Calculated properties

## PtCaSi(001) surface [P213], thickness t = 6.3 Å
DFT (PBEsol) results
surface energy per unit area: 1.38 J/m^2

## LuHOSe(010) surface [P21/m], thickness t = 7.8 Å
DFT (PBEsol) results
ionization potential (IP): 5.05 eV

## trirutile VTa2O6(100) surface, thickness t = 4.8 Å
r2SCAN+rVV10 results
remark: not the ground state
largest single-site spin moment (m_max): 2.188 μB

## Ca2H3Br [P-3m1], neutral Ca interstitial, 54-atom cell
HSE06 hybrid DFT results
calculated width of the largest electronic gap close to EF: 2.050 eV
calculated energy of the lowest unoccupied state relative to the highest occupied state: 0.844 eV
total magnetic moment per cell: 2 μB
largest single-site spin moment (m_max): 0.214 μB

## Co2Te2ClBr [Pmm2], atomically thin sheet, 2-layer slab
DFT-LDA results
cleavage energy: 0.36 J/m^2

## As5P [Aem2], atomically thin sheet, 2-layer slab
HSEsol results
remark: doubtful
E_vac − E_CBM: 3.89 eV

## SnSi7C8 [C2], B substituting for C (site 1 of 4), 1 in 24
mBEEF results
remark: doubtful: it includes the strain energy of another functional's geometry
energy of substitution: 2.32 eV

## CoZrSiGe [R3m]
r2SCAN+SOC results
density of states within about 0.4 eV of the Fermi energy: 0.531 states/eV per atom

## Nb2ZrMgO8 [P2]
HSE06 hybrid DFT results
calculated width of the largest electronic gap close to EF: 4.972 eV
calculated energy of the lowest unoccupied state relative to the highest occupied state: 4.972 eV

## Ta3W2Mo3 [Immm], (100) surface, 8.0 Å film
r2SCAN meta-GGA results
mean NN distance: 2.621 angstrom
z_max − z_min of the slab's atomic positions: 6.320 angstrom
shortest nearest-neighbor distance: 2.439 angstrom

## ZnRuHf2 [P4/mmm]
HSEsol results
density of states within about 0.2 eV of the Fermi energy: 0.178 states/eV per atom

## PdRh2Ti3(110) surface [P4/mmm], thickness t = 8.2 Å
HSE12s results
density of states within about 0.2 eV of the Fermi energy: 0.721 states/eV per atom

## AlGa2Ag3Se6 [I-4], point defect Ge_Ga (site 2 of 3), 1 out of 4
DFT (PBEsol) results
remark: doubtful
total magnetic moment per cell: 0.225 μB
largest single-site spin moment (m_max): 0.034 μB

## AgCuUSr2S5 [Cm]
HSE06 hybrid DFT results
calculated electronic band gap: 1.61 eV

## tantalum pentoxide (Ta2O5) [Cmmm], point defect H_O (site 3 of 3), 10% H doping
r2SCAN+D3(BJ) results
total magnetic moment per cell: 0.920 μB
largest single-site spin moment (m_max): 0.172 μB

## Pb5Mg2Se7 [P-1], neutral point defect V_Se (site 4 of 4), 28-atom simulation cell, with respect to the elemental phases
optB88-vdW results
remark: doubtful: it includes the strain energy of another functional's geometry
ΔEf: 2.57 eV

## SnAg2Te3(010) surface [Fdd2], thickness t = 13.5 Å
DFT (PBEsol) results
mean NN distance: 2.726 angstrom
z_max − z_min of the slab's atomic positions: 11.74 angstrom
shortest nearest-neighbor distance: 2.686 angstrom

## germanium disulfide (GeS2) [Fdd2], point defect Pt_Ge (site 2 of 2), 1 out of 12
WC results
remark: doubtful: it includes the strain energy of another functional's geometry
energy of substitution: 2.13 eV

## Cd3MgSeTe3 [P3m1]
r2SCAN meta-GGA results
a-axis lattice constant: 4.547 angstrom
c-axis lattice parameter: 14.85 angstrom

## β-lanthanum disulfide(100) surface, thickness t = 4.0 Å
MACE-MPA-0 (machine-learned potential) results
surface energy per unit area: 0.39 J/m^2

## GaInSe3 [P21/m], atomically thin sheet, 1-layer
rVV10 results
mean NN distance: 2.514 angstrom
vertical distance between the top and bottom atoms: 3.392 angstrom
a-axis lattice constant: 3.945 angstrom
lattice constant b: 6.913 angstrom

## CoMo4Ta5 [P4/mmm]
EAM (force field) results
bulk modulus K: 205 GPa

## CaSc2In9 [P4/mmm], neutral In vacancy (site 2 of 4), 24-atom cell
HSE06 hybrid DFT results
remark: doubtful
density of states within about 0.4 eV of the Fermi energy: 0.423 states/eV per atom

## La2Pt2Ge3 [P21/m], Ca substituting for La (9-fold site), 1 in 8
r2SCAN meta-GGA results
energy of substitution: 0.90 eV

## PdK2S2(100) surface [Immm], thickness t = 9.0 Å
DFT (PBEsol) results
remark: doubtful
E_vac − EF: 2.82 eV

## Ta2N [P-31m], Ge substituting for Ta, 1 in 18
DFT (PBEsol) results
energy of substitution: 3.04 eV

## Al6P2As3Sb [P3m1], neutral point defect V_Al (site 5 of 6), 48-atom simulation cell
r2SCAN meta-GGA results
remark: doubtful: the moment doesn't fit the electron count, so bands are partly filled on this k-mesh
total magnetic moment per cell: 1.222 μB
largest single-site spin moment (m_max): 0.373 μB

## LaFI2 [P63/mmc]
TASK results
remark: doubtful: the run may have ended in a false, metastable or unconverged electronic or spin state
direction-averaged hole mass mh (harmonic mean): 0.874 mₑ

## Bi2UO6(10-10) surface [P-3m1], thickness t = 10.0 Å
CHGNet 0.3.0 (machine-learned potential) results
surface energy per unit area: 0.56 J/m^2

## YB2C [Pbam]
r2SCAN+D3(BJ) results
density of states within about 0.4 eV of the Fermi energy: 0.188 states/eV per atom

## Al2BP2As [P3m1]
PET-MAD-S 1.6 (machine-learned potential) results
elastic modulus C44: 54.10 GPa
νH: 0.234
Vickers hardness predicted by an empirical model: 9.099 GPa
longitudinal wave velocity of the polycrystalline aggregate: 7.551 km s⁻¹
transverse elastic wave velocity in the polycrystal: 4.447 km s⁻¹
Debye temperature (elastic): 556.6 K

## Al4Ga4As5Sb3 [P3m1], point defect Zn_Ga (site 2 of 4), 1 out of 12
vdW-DF-cx results
remark: doubtful: it includes the strain energy of another functional's geometry
energy of substitution: 0.64 eV